Calculated properties

## gas-phase reaction Pt(CO)2 → Pt(CO) + CO
PBE0-D3(BJ) results
Pt-C distance to the leaving ligand in the reactant: 1.888 Å
total Wiberg-Mayer bond order to the leaving ligand: 0.88
relaxed force constant of the bond that breaks: 293 N/m
Bader charge on the leaving ligand in the reactant: -0.05 e
electronic dissociation energy to unrelaxed fragments: 241 kJ/mol